gaseous GaFBr2⁺, doublet, cation of: dibromofluorogallium by ωB97X-D3(BJ) => interatomic distance d(Ga-F) 1.693 angstrom, distance from the gallium centre to a ligand bromine atom 2.285 angstrom, θ(Br–Ga–Br) 82 deg, θ(Br–Ga–F) 139 deg
SiO2/4H-SiC stack with (0001) and (000-1) interfaces, Si atom (bonded to 4 C at 1.88 to 1.97 Å; bonded to the added C; 0.7 Å into the 4H-SiC from the interface at the Si face (0001) of 4H-SiC) at interstitial C (charge 0; 1.0 Å into the amorphous SiO2 from the interface at the Si face (0001) of 4H-SiC) in a stack by PBEsol ΔSCF on HSE06 geometries (remark: atoms' shifts narrowly missed their lab check; one small model of the interface; a bond of the stack has broken; the frozen core made Si's shifts 12% too large in test molecules) => Si 2p XPS peak shift toward higher binding energy relative to the mean line inside defect-free 4H-SiC 0.16 eV, Si 2p core-level shift in the initial-state approximation, relative to the average for atoms inside the 4H-SiC in the absence of the defect 0.09 eV, screening contribution to the Si 2p binding-energy shift, referenced to the average peak position inside the 4H-SiC without the defect 0.07 eV
an extra Cu atom in hydrogenated amorphous silicon carbonitride (SiCN:H) with 39% H, charge +1, mean over cells by r²SCAN+rVV10 on r²SCAN geometries (remark: not checked against measurements; the glass is a bond-switching model) => overall barrier to travel 10 Å from the most stable position 1.41 eV
amorphous In-Ga-Zn oxide (In:Ga:Zn = 1:3:2), Ga atom (neighbours O at 1.81, 1.83 and 1.84 Å; nearest metal Ga at 2.77 Å; 1.84 Å from the defect) with the most spin in its sphere at an O vacancy (charge +1; the missing O was bonded to 1 In and 2 Ga; nearest metals Ga at 1.8 Å, Ga at 1.8 Å, In at 2.5 Å, Ga at 3.0 Å and Zn at 3.2 Å) by LAK on r²SCAN geometries (remark: not checked against measurements; a learned potential made the glass; the isotropic part lacks core polarization; this form is never the stable one in HSE06) => ⁶⁹Ga isotropic hyperfine coupling constant 968 MHz, smallest-magnitude ⁶⁹Ga A-tensor principal value 896 MHz, gallium-69 principal hyperfine parameter A of intermediate magnitude 903 MHz, ⁶⁹Ga HFC tensor principal value of greatest magnitude 1105 MHz